{"compound": "tetragonal Pu5Ir3", "space_group": "I4/mcm, #140", "method": "r2SCAN", "nearest neighbours (Pu–Ir) [Å]": 2.83}
{"compound": "orthorhombic EuAg2SiS4", "space_group": "I222, #23", "method": "r2SCAN", "volume [Å³/atom]": 21.6}
{"compound": "LiAcNpO5", "space_group": "C2/c", "method": "r2SCAN+U", "energy of formation [eV/atom]": -3.14}
{"compound": "orthorhombic La5As4Te", "space_group": "Immm, #71", "method": "r2SCAN+rVV10", "plasma frequency [eV]": 2.79, "rms Fermi velocity [×10⁵ m/s]": 6.30, "resistivity times mean free path [×10⁻¹⁶ Ω m²]": 40.7, "lowest plasma frequency [eV]": 2.45, "highest plasma frequency [eV]": 3.07, "resistivity times mean free path along best axis [×10⁻¹⁶ Ω m²]": 33.9}